Formula; Case; Functional; Log10 of the forward rate constant in s⁻¹ (200 °C); Log10 of the forward rate constant in s⁻¹ (300 °C); Log10 of the forward rate constant in s⁻¹ (400 °C); Log10 of the backward rate constant in s⁻¹ (300 °C, per site at unit coverages)
reaction Ru(chd)* → Ru* + chd* on Ru(10-15); chd: 1,3-cyclohexadiene; harmonic transition-state theory on RPBE//rev-vdW-DF2; 7.1; 8.2; 8.9; 7.6